K$_{2}$S$_{3}$O$_{6}$ (space group Pnma, orthorhombic) by r2SCAN -> shear elastic modulus 8.7 GPa, Young's modulus 22.5 GPa, Poisson's ratio ν 0.30, density 2.33 g/cm3, bulk modulus 17.7 GPa, universal anisotropy factor A$_{U}$ 0.56; vs observed: density 2.304 g/cm³ (orthorhombic)
lithium germanide LiGe (space group I4$_{1}$/a, tetragonal) by r2SCAN -> shear elastic modulus 27.8 GPa, Young's modulus 69.0 GPa, Poisson's ratio ν 0.24, density 3.87 g/cm3, bulk modulus 44.7 GPa, universal anisotropy factor A$_{U}$ 0.41; vs observed: density 3.75 g/cm³